Calculated properties

We ran HSE06 ΔSCF on r²SCAN+rVV10 geometries on a C atom (in a molecule with no bond to the surface; bonded to 2 H and 2 C; one of 2 alike) of intact adsorbed tricarbonyl(1,3-cyclohexadiene)ruthenium on amorphous Al2O3 with 7.2 OH per nm² (coverage 0.90 per nm²) (remark: its lab check passed, but had no case like this; one small patch, and a learned potential made the glass; the surface is metastable, as it has a lower form) and found that its C 1s binding energy (referenced to the vacuum level of the adsorbate-free surface, calibrated to one measured line) is 289.95 eV.

We ran PBEsol ΔSCF on r²SCAN+rVV10 geometries on a C atom (in C2H3O2; bonded to 2 O and C) of reacted acetic acid (split into C2H3O2 (on In) and H (on O)) on hydroxylated (111)-oriented slab of bixbyite In$_{2}$O$_{3}$ with 3.4 bridged OH groups per nm² (at a coverage of 0.56/nm²) (remark: other products may be lower; less sure, as electrons probably drifted into a level that the hole pulls down) and found that its C 1s binding energy (referenced to the vacuum level of the adsorbate-free surface, calibrated to one measured line) is 292.87 eV.

We ran PBEsol ΔSCF on r²SCAN+rVV10 geometries on a C atom (in C4H10N; bonded to 3 H and C; one of 2 alike) of the adsorbed product of the step SiH2(NEt2)2 → SiH2(NEt2)* + NEt2* on bare TiN(100) surface (at a coverage of 0.86/nm²) (remark: its lab check passed, but had no case like this; the program warned about the relaxation's electronic state; the product may have lower forms; the hole is probably overscreened in this small cell) and found that its C 1s BE (vs. E$_{F}$, one-point calibration to experiment) is 285.67 eV.

When a C atom (bonded to 3 H and C) of intact adsorbed Pt(MeCp)Me3 on clean Co(0001) (at a coverage of 1.19/nm²) is calculated with r²SCAN ΔSCF on r²SCAN+rVV10 geometries (remark: its lab check passed, but had no case like this; at best metastable, as a reacted form is lower), the C 1s BE (vs. E$_{F}$, one-point calibration to experiment) is 285.18 eV.

We ran RPBE ΔSCF on r²SCAN+rVV10 geometries on a C atom (bonded to 3 H and N; one of 2 alike) of intact adsorbed SiMe3(NMe2) on bare Cu(100) (coverage 0.99 per nm²) (remark: its lab check passed, but had no case like this) and found that its C 1s BE (vs. E$_{F}$, one-point calibration to experiment) is 285.71 eV.

When a C atom (bonded to 2 H, C and Ga; C-C 1.53 Å, C-Ga 2.06 Å) of intact adsorbed GaEt3 on bare GaAs(110) surface (at a coverage of 0.74/nm²) is calculated with HSE06 ΔSCF on r²SCAN+rVV10 geometries (remark: its lab check passed, but had no case like this; at best metastable, as a reacted form is lower), the C 1s binding energy (referenced to the vacuum level of the adsorbate-free surface, calibrated to one measured line) is 288.37 eV.

When a C atom (bonded to 3 H and C; one of 3 alike) of intact adsorbed GaEt3 on bare AlN(10$\bar{1}$0) surface (at a coverage of 1.08/nm²) is calculated with PBEsol ΔSCF on r²SCAN+rVV10 geometries (remark: its lab check passed, but had no case like this; at best metastable, as a reacted form is lower), the C 1s binding energy (referenced to the vacuum level of the adsorbate-free surface, calibrated to one measured line) is 290.10 eV.

When a C atom (in C12H28HfO4; bonded to H, O and 2 C; one of 4 alike) of reacted Hf(OiPr)4 (split into C9H21HfO3 (on O) and C3H7O (on Si)) on non-crystalline SiO$_{2}$ carrying 4.1 Si-CH$_{3}$ terminations per nm² of surface (at a coverage of 0.34/nm²) is calculated with r²SCAN ΔSCF on r²SCAN+rVV10 geometries (remark: its lab check passed, but had no case like this; one small patch, and a learned potential made the glass; other products may be lower), the C 1s binding energy (referenced to the vacuum level of the adsorbate-free surface, calibrated to one measured line) is 291.38 eV.

When a C atom (bonded to 3 H and C; one of 6 alike) of intact adsorbed Mo(NtBu)2(NMe2)2 on hydroxylated monoclinic HfO$_{2}$($\bar{1}$11) surface (2.3 terminal OH/nm², 2.3 bridging OH/nm²) (at a coverage of 0.57/nm²) is calculated with PBEsol ΔSCF on r²SCAN+rVV10 geometries (remark: its lab check passed, but had no case like this), the C 1s binding energy (referenced to the vacuum level of the adsorbate-free surface, calibrated to one measured line) is 289.80 eV.

We ran r²SCAN ΔSCF on r²SCAN+rVV10 geometries on a C atom (in CH3; bonded to 3 H, and to Rh of the surface) of the adsorbed product of the step SiMe3* → SiMe2* + Me* (earlier: SiMe3(NMe2) dissociates at its bond to NMe2) on clean Rh(111) (at a coverage of 1.01/nm²) (remark: its lab check passed, but had no case like this; the product may have lower forms) and found that its C 1s BE (vs. E$_{F}$, one-point calibration to experiment) is 282.84 eV.

When a C atom (bonded to 2 H, N and C; one of 3 alike) of intact adsorbed NEt3 on hydroxylated anatase TiO$_{2}$(001) surface (4.7 terminal OH/nm²) (at a coverage of 0.78/nm²) is calculated with r²SCAN ΔSCF on r²SCAN+rVV10 geometries (remark: the real surface's full reconstruction is left out; at best metastable, as a reacted form is lower), the C 1s binding energy (referenced to the vacuum level of the adsorbate-free surface, calibrated to one measured line) is 290.80 eV.

When a C atom (bonded to 3 H and Al; one of 3 alike) of intact adsorbed AlMe3 on amorphous Si2N2O with 1.7 NH2, 3.4 OH and 3.4 NH per nm² (coverage 0.85 per nm²) is calculated with r²SCAN ΔSCF on r²SCAN+rVV10 geometries (remark: its lab check passed, but had no case like this; one small patch, and a learned potential made the glass; the surface is metastable, as it has a lower form), the C 1s binding energy (referenced to the vacuum level of the adsorbate-free surface, calibrated to one measured line) is 287.87 eV.

We ran LAK ΔSCF on r²SCAN geometries on an added C atom (bonded to 2 O at 1.27 to 1.30 Å and 1 N at 1.32 Å; 1.3 Å outside the electrode's outer plane) at interstitial C (1.3 Å outside the electrode's outer plane) in a stack of TiN(001)/monoclinic ZrO$_{2}$(010)/TiN(001) capacitor with excess oxygen (5.5 atoms/nm²) (remark: atoms' shifts narrowly missed their lab check; one small model of the interface; the oxide's binding energies are probably too high) and found that its Fermi-level-referenced C 1s binding energy (calibrated with one measured line) is 288.20 eV.

We ran r²SCAN ΔSCF on r²SCAN+rVV10 geometries on a C atom (in a molecule with no bond to the surface; bonded to 2 H and 2 C; one of 4 alike) of intact adsorbed HexSH on Si(100)-(2×1), with one OH and one H on each dimer, and every OH on the same side of the row (coverage 0.85 per nm²) (remark: its lab check passed, but had no case like this; the surface is metastable, as it has a lower form) and found that its C 1s binding energy (referenced to the vacuum level of the adsorbate-free surface, calibrated to one measured line) is 289.17 eV.

We ran RPBE ΔSCF on r²SCAN+rVV10 geometries on a C atom (in C4H11NSi; bonded to 2 H, N and C, and to Mo of the surface) of reacted SiH3(NEt2) (split into C4H11NSi (on Mo) and 2 × H (on Mo)) on clean Mo(110) (at a coverage of 0.89/nm²) (remark: its lab check passed, but had no case like this; other products may be lower) and found that its C 1s BE (vs. E$_{F}$, one-point calibration to experiment) is 286.01 eV.

We ran r²SCAN ΔSCF on r²SCAN+rVV10 geometries on a C atom (bonded to 2 C and O) of intact adsorbed acetylacetone (enol) on clean p(2×2)-reconstructed Si$_{0.5}$Ge$_{0.5}$(100) surface with asymmetric dimers (at a coverage of 0.82/nm²) (remark: one random arrangement of the alloy; less sure, as electrons probably drifted into a level that the hole pulls down) and found that its C 1s binding energy (referenced to the vacuum level of the adsorbate-free surface, calibrated to one measured line) is 290.87 eV.

We ran RPBE ΔSCF on r²SCAN+rVV10 geometries on a C atom (bonded to H and 2 C; one of 4 alike) of adsorbed MgCp2 (with a ligand detached from its metal) on bare NiAl(110) (coverage 1.08 per nm²) (remark: its lab check passed, but had no case like this; partly dissociated, with a bond stretched by over 18%) and found that its C 1s BE (vs. E$_{F}$, one-point calibration to experiment) is 283.89 eV.

When a C atom (bonded to H, C and N; 1.6 Å above the adsorbate-free surface's top heavy atom) of intact adsorbed imidazole on hydroxylated ($\bar{1}$11) surface of monoclinic ZrO$_{2}$ with 4.5 bridging OH groups per nm² (at a coverage of 0.75/nm²) is calculated with r²SCAN ΔSCF on r²SCAN+rVV10 geometries (remark: its lab check passed, but had no case like this), the C 1s binding energy (referenced to the vacuum level of the adsorbate-free surface, calibrated to one measured line) is 290.60 eV.

When a C atom (in C5H8N2; bonded to H, C and N; one of 2 alike) of reacted 1,3-dimethylimidazol-2-ylidene (turned into C5H8N2O (with O from the slab, with no bond to the surface)) on bare Cu$_{2}$O(111) surface (at a coverage of 0.81/nm²) is calculated with HSE06 ΔSCF on r²SCAN+rVV10 geometries (remark: its lab check passed, but had no case like this; another termination may be more stable; the surface is metastable, as it has a lower form; includes a rearrangement of the slab; other products may be lower; less sure, as electrons probably drifted into a level that the hole pulls down), the C 1s binding energy (referenced to the vacuum level of the adsorbate-free surface, calibrated to one measured line) is 291.48 eV.

We ran r²SCAN ΔSCF on r²SCAN+rVV10 geometries on a C atom (bonded to 2 H and C, and to Al of the surface; one of 2 alike) of intact adsorbed C2H4 on bare Al(111) (coverage 0.91 per nm²) (remark: its lab check passed, but had no case like this) and found that its C 1s BE (vs. E$_{F}$, one-point calibration to experiment) is 283.01 eV.

When a C atom (in C2H5O; bonded to 3 H and C) of the adsorbed product of the step OH* + EtOH → OEt* + H2O on hydroxylated β-Ga$_{2}$O$_{3}$(010) (5.8 terminal OH/nm², 5.8 bridging OH/nm²) (at a coverage of 0.73/nm²) is calculated with HSE06 ΔSCF on r²SCAN+rVV10 geometries (remark: its lab check passed, but had no case like this; the product may have lower forms), the C 1s binding energy (referenced to the vacuum level of the adsorbate-free surface, calibrated to one measured line) is 289.70 eV.

We ran PBEsol ΔSCF on r²SCAN+rVV10 geometries on a C atom (in C5H16NSi, which has no bond to the surface; bonded to 3 H and Si; C-Si 1.85 Å; one of 2 alike) of reacted SiMe3(NMe2) (turned into C5H16NSi (with H from the slab, with no bond to the surface)) on GaN(0001), with OH on three in four of the top Ga atoms and H2O on the rest (coverage 0.95 per nm²) (remark: its lab check passed, but had no case like this; the slab has an unscreened polarization field; the surface is metastable, as it has a lower form; the slab's own field lowers the top's lines by roughly 0.2 eV against the substrate's; other products may be lower) and found that its C 1s binding energy (referenced to the vacuum level of the adsorbate-free surface, calibrated to one measured line) is 289.97 eV.

When a C atom (in C11H10Co2O5; bonded to 2 C and 2 Co) of the adsorbed product of the step CCTBA → CO* + C11H10Co2O5* (CCTBA dissociates at its Co-C bond) on clean Ir(111) (at a coverage of 0.98/nm²) is calculated with r²SCAN ΔSCF on r²SCAN+rVV10 geometries (remark: its lab check passed, but had no case like this; the product may have lower forms), the C 1s BE (vs. E$_{F}$, one-point calibration to experiment) is 283.49 eV.

When a C atom (bonded to H, 2 C and Mg; one of 2 alike) of intact adsorbed MgCp2 on bare RuAl(110) surface (at a coverage of 1.00/nm²) is calculated with r²SCAN ΔSCF on r²SCAN+rVV10 geometries (remark: its lab check passed, but had no case like this; partly dissociated, with a bond stretched by over 18%; at best metastable, as a reacted form is lower), the C 1s BE (vs. E$_{F}$, one-point calibration to experiment) is 284.15 eV.